When tetragonal dicalcium magnesium disilicate in P-421m, no. 113 is calculated with DFT-r2SCAN, the electron effective mass is 0.51 mₑ.
We ran DFT-r2SCAN on SrMgS4 in I422 and found that its electron effective mass is 0.54 mₑ.
We ran DFT-r2SCAN on Bi12TiO20 in I23 and found that its electron effective mass is 0.72 mₑ.
When orthorhombic SnLa2S5 in Pbam, no. 55 is calculated with DFT-r2SCAN, the electron effective mass is 0.21 mₑ.
When ErSeI in Pmmn is calculated with DFT-r2SCAN, the electron effective mass is 0.97 mₑ.
When Li3AgSe2 in Ibam is calculated with DFT-r2SCAN, the electron effective mass is 0.42 mₑ.
We ran DFT-r2SCAN on Ag2WS4 in I-42m and found that its electron effective mass is 2.32 mₑ.
When K3AuSO4 in P-43m is calculated with r2SCAN+rVV10, without spin-orbit coupling, the electron effective mass is 0.80 mₑ.
When MgAl2O4 spinel in Fd-3m is calculated with DFT-r2SCAN, the electron effective mass is 0.40 mₑ.
When NbS2ICl in Cm is calculated with r2SCAN+rVV10, the electron effective mass is 1.45 mₑ.
When orthorhombic Nb3Pb2TlO10 in Pmc21, no. 26 is calculated with DFT-r2SCAN, the electron effective mass is 0.66 mₑ.
We ran r2SCAN+rVV10 on alpha-stannous sulfide in Pnma, no. 62 and found that its electron effective mass is 0.26 mₑ. When it is measured, the electron mass is 0.45 m_e (orthorhombic, density-of-states).
We ran r2SCAN+rVV10 on cubic GaCr2Y in Fm-3m, no. 225 and found that its electron effective mass is 0.45 mₑ.
When LuI3 in R-3 is calculated with DFT-r2SCAN, the electron effective mass is 1.10 mₑ.
We ran r2SCAN+rVV10 on rhombohedral Y2CI2 in R-3m, no. 166 and found that its electron effective mass is 0.54 mₑ.
When monoclinic PbHSeBr in C2/m, no. 12 is calculated with DFT-r2SCAN, the electron effective mass is 0.56 mₑ.